First-principles data

Q: What does HSE06 give for a Ba_Hf-In_Hf pair in monoclinic hafnium oxide (P2₁/c)?
A: The association energy for Ba_Hf²⁻ + In_Hf⁻ -> (Ba_Hf–In_Hf)³⁻ (positive = bound) is -0.12 eV.

Q: What does r2SCAN with HSE06 band edges give for Cd vacancy in Na6CdCl8 (Fm-3m)?
A: The luminescence band width at room temperature for capture of an electron by the defect with charge -1 is 0.75 eV.